Computed values

With DFT-r2SCAN, we obtain for CrNiTlS3 [#11] a Ni-projected spin moment magnitude from a calculation with spin-orbit coupling of 1.09 μ_B, a Cr-projected spin moment magnitude from a calculation with spin-orbit coupling of 2.68 μ_B, a S-projected spin moment magnitude from a calculation with spin-orbit coupling of 0.16 μ_B and a net spin moment μS from a spin-orbit calculation of 1.17 μB per formula unit. Calculations on WCaNa2F8 [#47] with r2SCAN+U yield a W-projected spin moment magnitude from a calculation with spin-orbit coupling of 1.02 μ_B and a net spin moment μS from a spin-orbit calculation of 1.97 μB per formula unit. With r2SCAN+U, we obtain for PuThO4 [#166] a Pu-projected spin moment magnitude from a calculation with spin-orbit coupling of 3.52 μ_B and a net spin moment μS from a spin-orbit calculation of 3.86 μB per formula unit. With DFT-r2SCAN, we obtain for ZrNp2Li3S6 [#12] a Np-projected spin moment magnitude from a calculation with spin-orbit coupling of 3.47 μ_B and a Zr-projected spin moment magnitude from a calculation with spin-orbit coupling of 0.35 μ_B.